According to r2SCAN, YNi2Ge2 (P4/nmm) has an imaginary part of the interband dielectric function at 0.5 eV of 61, an imaginary part of the interband dielectric function at 0.75 eV of 36, an imaginary part of the interband dielectric function at 1 eV of 26, an imaginary part of the interband dielectric function at 1.25 eV of 20, an imaginary part of the interband dielectric function at 1.5 eV of 16 and an imaginary part of the interband dielectric function at 2 eV of 10.
According to r2SCAN, SrCa2Pd9 (R-3m) has an imaginary part of the interband dielectric function at 3 eV of 9.3 and an imaginary part of the interband dielectric function at 5 eV of 5.0.
At the r2SCAN level, Mg4IrZn (I4/mcm) shows an imaginary part of the interband dielectric function at 3 eV of 10 and an imaginary part of the interband dielectric function at 5 eV of 3.5.
According to r2SCAN, Ba5MgIn4 (P4/mmm) has an imaginary part of the interband dielectric function at 0.5 eV of 52, an imaginary part of the interband dielectric function at 0.75 eV of 36, an imaginary part of the interband dielectric function at 1 eV of 21, an imaginary part of the interband dielectric function at 1.25 eV of 19, an imaginary part of the interband dielectric function at 1.5 eV of 20 and an imaginary part of the interband dielectric function at 2 eV of 14.
At the r2SCAN level, Ba2Au3ZnIn4 (P-4m2) shows an imaginary part of the interband dielectric function at 0.5 eV of 48, an imaginary part of the interband dielectric function at 0.75 eV of 24, an imaginary part of the interband dielectric function at 1 eV of 24, an imaginary part of the interband dielectric function at 1.25 eV of 24, an imaginary part of the interband dielectric function at 1.5 eV of 25 and an imaginary part of the interband dielectric function at 2 eV of 17.
According to r2SCAN, Zn2Ga3 (C2/m) has an imaginary part of the interband dielectric function at 3 eV of 7.2 and an imaginary part of the interband dielectric function at 5 eV of 1.3.
According to r2SCAN, ZrRhGe (P-62m) has an imaginary part of the interband dielectric function at 0.5 eV of 43, an imaginary part of the interband dielectric function at 0.75 eV of 26, an imaginary part of the interband dielectric function at 1 eV of 23, an imaginary part of the interband dielectric function at 1.25 eV of 26, an imaginary part of the interband dielectric function at 1.5 eV of 25 and an imaginary part of the interband dielectric function at 2 eV of 19.
At the r2SCAN level, Sc5PtIn4 (P4/mmm) shows an imaginary part of the interband dielectric function at 0.5 eV of 46, an imaginary part of the interband dielectric function at 0.75 eV of 29, an imaginary part of the interband dielectric function at 1 eV of 27, an imaginary part of the interband dielectric function at 1.25 eV of 19, an imaginary part of the interband dielectric function at 1.5 eV of 16 and an imaginary part of the interband dielectric function at 2 eV of 15.
According to r2SCAN, Ru6Ga5Sb (Immm) has an imaginary part of the interband dielectric function at 3 eV of 12 and an imaginary part of the interband dielectric function at 5 eV of 5.6.
According to r2SCAN, ordered ScRh2Ga0.5Al0.5 (P4/mmm) has an imaginary part of the interband dielectric function at 3 eV of 13 and an imaginary part of the interband dielectric function at 5 eV of 15.
According to r2SCAN, Cu5SiSb (P4/mmm) has an imaginary part of the interband dielectric function at 3 eV of 21 and an imaginary part of the interband dielectric function at 5 eV of 6.6.
According to r2SCAN, YNiGa2 (Cmmm) has an imaginary part of the interband dielectric function at 3 eV of 8.3 and an imaginary part of the interband dielectric function at 5 eV of 9.1.
At the r2SCAN level, Ti2MoGe (P4/mmm) shows an imaginary part of the interband dielectric function at 3 eV of 20 and an imaginary part of the interband dielectric function at 5 eV of 11.
At the r2SCAN level, Pd3AgZn (C2/m) shows an imaginary part of the interband dielectric function at 0.5 eV of 38, an imaginary part of the interband dielectric function at 0.75 eV of 26, an imaginary part of the interband dielectric function at 1 eV of 24, an imaginary part of the interband dielectric function at 1.25 eV of 24, an imaginary part of the interband dielectric function at 1.5 eV of 22 and an imaginary part of the interband dielectric function at 2 eV of 17.
At the r2SCAN level, HfZrPt (Pnma) shows an imaginary part of the interband dielectric function at 0.5 eV of 46, an imaginary part of the interband dielectric function at 0.75 eV of 39, an imaginary part of the interband dielectric function at 1 eV of 33, an imaginary part of the interband dielectric function at 1.25 eV of 30, an imaginary part of the interband dielectric function at 1.5 eV of 23 and an imaginary part of the interband dielectric function at 2 eV of 20.
According to r2SCAN, BaMgPtAl (R3m) has an imaginary part of the interband dielectric function at 3 eV of 5.9 and an imaginary part of the interband dielectric function at 5 eV of 4.7.
According to r2SCAN, MnCu5Sn2 (P4/mmm) has an imaginary part of the interband dielectric function at 3 eV of 11 and an imaginary part of the interband dielectric function at 5 eV of 7.8.
According to r2SCAN+rVV10, Sc3ZrSb4 (Cmmm) has an imaginary part of the interband dielectric function at 3 eV of 14 and an imaginary part of the interband dielectric function at 5 eV of 7.8.
At the r2SCAN level, Sc4GaSnN (Cmcm) shows an imaginary part of the interband dielectric function at 3 eV of 13 and an imaginary part of the interband dielectric function at 5 eV of 8.7.
At the r2SCAN level, ZrAgZn14 (Amm2) shows an imaginary part of the interband dielectric function at 3 eV of 17 and an imaginary part of the interband dielectric function at 5 eV of 3.5.
At the r2SCAN level, CrFeNi2 (P4/mmm) shows an imaginary part of the interband dielectric function at 0.5 eV of 44, an imaginary part of the interband dielectric function at 0.75 eV of 30, an imaginary part of the interband dielectric function at 1 eV of 41, an imaginary part of the interband dielectric function at 1.25 eV of 49, an imaginary part of the interband dielectric function at 1.5 eV of 50 and an imaginary part of the interband dielectric function at 2 eV of 46.
According to r2SCAN, V5W2Mo4 (C2/m) has an imaginary part of the interband dielectric function at 3 eV of 21 and an imaginary part of the interband dielectric function at 5 eV of 15.
At the r2SCAN level, Mn2GaC MAX phase shows an imaginary part of the interband dielectric function at 3 eV of 15 and an imaginary part of the interband dielectric function at 5 eV of 15.
According to r2SCAN, Y2TiPt9 (P4/mmm) has an imaginary part of the interband dielectric function at 0.5 eV of 21, an imaginary part of the interband dielectric function at 0.75 eV of 16, an imaginary part of the interband dielectric function at 1 eV of 22, an imaginary part of the interband dielectric function at 1.25 eV of 31, an imaginary part of the interband dielectric function at 1.5 eV of 30 and an imaginary part of the interband dielectric function at 2 eV of 34.